At the PBEsol against the same mixture level, V₂MgSr₃O₉ (space group #164) (compare: mixture) shows a PBEsol decomposition energy ΔE_decomp (compound minus competing-phase mixture) of 75 meV/atom.
According to PBEsol against the same mixture, TiGeSe (space group #129) (compare: mixture) has a PBEsol decomposition energy ΔE_decomp (compound minus competing-phase mixture) of -11 meV/atom.